Simulation summary

Crystal & Symmetry & System & Functional & Remark & Result \\
\hline
Zr₃TiS₈ & R3̄m & - & r2SCAN+D3(BJ) & - & volume 22.4 Å³/atom \\
WTiSiC₃ & P3m1 & - & PET-OMat-S (machine-learned potential) & - & bulk modulus 191 GPa \\
In₅GaN₃As₃ & P3m1 & under 20 GPa & r²SCAN & - & density of states within about 0.4 eV of the Fermi level 0.237 states/eV per atom \\
Lu3Si5N9O & Pbcm & - & r²SCAN & - & lowest optical phonon at the zone centre (negative if imaginary) 36.55 cm⁻¹ \\
AlB₄NP₄ & R3m & - & GFN1-xTB (tight binding) & - & volume 12.5 Å³/atom \\
Lu₆Cu₂ZnAg₃ & I4mm & - & SevenNet-l3i5 (machine-learned potential) & without LO-TO splitting & top optical phonon 122 cm-1 \\
GaB2As3 & P63mc & -0.5% biaxial strain in the (0001) plane & r²SCAN & - & energy relative to the unstrained cell 0.705 meV/atom; mean in-plane stress, positive in tension -1.310 GPa \\
SbSe₂ & Pa3̄ & - & r2SCAN+D3(BJ) & - & volume 26.1 Å³/atom \\
SrHOI & C2/m & - & PBEsol & - & static permittivity 7.5 \\
BaPt2P & I41/amd & +1.5% biaxial strain in the (110) plane & r²SCAN & - & density of states within about 0.2 eV of the Fermi level 0.300 states/eV per atom; energy relative to the unstrained cell 4.002 meV/atom; mean in-plane stress, positive in tension 1.643 GPa \\
VPd2Au & R-3m & - & r²SCAN & - & calculated band gap 0.00 eV \\
Cr₆IrRh & Pm3̄ & under biaxial strain of +1% in the (001) plane & v2-sregTM & - & calculated band gap 0.00 eV \\